* gas-phase electron–HfF2(NH2) collision process yielding the HfF(NH2)⁺ fragment ion, a neutral F atom and 2 free electrons: CCSD(T)//ωB97X-D3(BJ) (remark: not checked against measurements) 0 K thermochemical threshold energy 13.70 eV
* clean monoclinic HfO2(-111), reaction MoF6 → MoF5* + F* (dissociative adsorption), lateral cell area of 1.31 nm²: RPBE//r2SCAN+rVV10 (remark: not checked against measurements; a further reaction gives a lower product) product energy referenced to the separated reactants -1.29 eV
* H3PO4-facilitated water attack on cluster-modeled SiGe (Ge(SiH3)(OH)2-SiH3) with Ge-Si bond rupture in an aqueous medium, explicit solvation by 3 extra waters, 1 molar etchant, direct channel, not via an adduct: ωB97M-V/SMD//B3LYP-D4 (remark: this method missed its lab check; a lower path may exist; ωB97M-V's barriers for Ge and SiGe are far above those from measured etch rates) gas-phase electronic term ΔE‡_gas of the Gibbs energy of activation at 25 °C 178.1 kJ/mol, solvation part of ΔG_act (continuum model, T = 25 °C) -72.5 kJ/mol, zero-point component ΔE_ZPE of the Gibbs activation energy at 25 °C 7.6 kJ/mol, thermal enthalpy term in the activation free energy at 25 °C -5.6 kJ/mol, entropic contribution (−TΔS‡) to the Gibbs free energy of activation at 25 °C 67.0 kJ/mol
* amorphous InZnO_x (In/Zn = 1/3), Zn atom (neighbours O at 1.90, 1.97 and 1.99 Å; H at 1.70 Å; nearest metal Zn at 2.85 Å; 1.7 Å from the defect) at interstitial H (charge 0; as H on metal; nearest metals Zn at 1.6 Å, Zn at 1.7 Å, Zn at 2.8 Å, In at 2.9 Å and Zn at 3.4 Å): HSE06 on r2SCAN geometries (remark: a learned potential made the glass; the structure isn't a minimum in HSE06; the isotropic part lacks core polarization; this form is never the stable one in HSE06) Fermi contact term a_iso for ⁶⁷Zn -23.1 MHz, principal value of A(⁶⁷Zn) with the smallest magnitude -11.1 MHz, zinc-67 principal hyperfine parameter A of intermediate magnitude -25.4 MHz, largest-magnitude ⁶⁷Zn A-tensor principal component -32.7 MHz
* Si(001)-(2×1), bare except at the reaction site, reaction H* + H* → H2(g) (recombinative desorption) at neighbouring atoms of two dimers in one row (Si-H and C-H), lateral cell area of 2.36 nm²: transition-state theory on r2SCAN+rVV10 (remark: this method missed its lab check on barriers; a state with two lone dangling bonds may have a lower, spin-polarized form) log10(k/s⁻¹) at 400 °C -6.9, log10(k/s⁻¹) at 600 °C -2.2, log10(k/s⁻¹) at 800 °C 0.8, log10(k/s⁻¹) at 1000 °C 2.8
* diamond cubic Si (space group Fd-3m), Al on Si's site next to Au on Si's site, charge -1, spin 1/2, about Cs symmetry, nucleus: Au with 3 Si at 2.36 to 2.40 Å and 1 Al at 2.53 Å, part of the defect, 2.4 Å from the atom with the most spin: DFT-HSE06 spin density integrated over the atom's Voronoi cell 0.173 electrons, s-orbital spin population in the atom's PAW sphere -0.003 electrons, p contribution to the site's PAW-sphere spin magnetisation 0.082 electrons, d contribution to the site's PAW-sphere spin magnetisation 0.039 electrons
* polar Pca2₁ phase of HfO2 with 6.25 cat.% Ca and compensating vacancies on 3.12% of O sites, zero stress, single Hf30Ca2O62 SQS, homogeneous polarization switching via the tetragonal phase: HSE06 on r2SCAN+rVV10 geometries (remark: not checked against measurements; the tetragonal structure is distorted) barrier height for polarization switching 51.4 meV per formula unit
* loss of O⁻ from gaseous CrOF⁻ to give CrF: ωB97M-V//ωB97X-D3(BJ) (remark: not checked against measurements; unsure, as CCSD(T) disagrees) D(0 K) 4.95 eV
* Ir: r2SCAN (VASP) (remark: not checked against measurements) total Fermi surface area, summed over both spins 81.5 Å⁻², mean Fermi velocity v_F 8.89 ×10⁵ m/s, Fermi-level DOS per atom 0.857 states/(eV atom)
* surface reaction cyclo[C(CHCH3)CHCHCHCHCH](ads) → cyclo[C(CHCH2)CHCHCHCHCH](ads) + H(ads) on Ru(10-11): harmonic transition-state theory on rev-vdW-DF2 (remark: this method missed its lab check on barriers) log10(k_1/s⁻¹), forward step, T = 200 °C 10.5, log10(k_1/s⁻¹), forward step, T = 300 °C 10.9, log10(k_1/s⁻¹), forward step, T = 400 °C 11.2, lg(k_rev/s⁻¹) at 300 °C, site-normalised, unit coverages 5.5
* TiF4(ad) + Al(CH3CH(CH2)CH3)3(ad) → TiF3(ad) + Al(CH3CH(CH2)CH3)3F(ad) on Al3Ti(110) (Al-terminated): optB88-vdW//rev-vdW-DF2 (remark: this method puts whole depositions too far uphill) reaction energy at infinite separation of the adsorbed species 0.19 eV
* the reaction RhO(EtCp)* → RhO* + (EtCp)* on Rh(111): rev-vdW-DF2 (remark: this method puts whole depositions too far uphill) reaction energy at infinite separation of the adsorbed species 0.19 eV
* TiCl4 on Si0.5Ge0.5(100) whose Si–Ge dimers carry OH on Si and H on Ge, alternating sides along the row, molecular adsorption, coverage 0.82 nm⁻²: r2SCAN+rVV10 (remark: not checked against measurements; one random arrangement of the alloy) E_slab+ads − E_slab − E_ads,free -0.89 eV
* amorphous SiO2 with 4.1 OH/nm², MoO2Br2 adsorbed on a full inhibitor layer of (dimethylamino)trimethylsilane (bound by SiMe3(NMe2) + H* → SiC3H9* + C2H7N; 2.8 per nm²), slab cell with a surface area of 1.45 nm²: rev-vdW-DF2//r2SCAN+rVV10 (remark: not checked against measurements; one patch of a glass that a learned potential made; the slab has a lower form) molecular ΔE_ads (negative for binding) -0.37 eV
* GaInO4Zn (space group P2/m, #10), Sn-vacancy pair (Sn_In–V_Ga), Ga and Zn ordered in rows, charge -1, spin 1/2, on the In site with 6 O at a mean 2.19 Å, about C1 symmetry, nucleus: Sn with 6 O at 2.01 to 2.14 Å, part of the defect, 4.86 Å from the atom with the most spin: r2SCAN on HSE06 geometries spin density integrated over the atom's Voronoi cell 0.000 electrons
* gas-phase dissociative ionization e⁻ + OtBu → tBu + O⁺ + 2 e⁻, parent molecule: tert-butoxyl radical: r2SCAN-D4//ωB97X-D3(BJ) (remark: not checked against measurements) 0 K thermochemical threshold energy 17.59 eV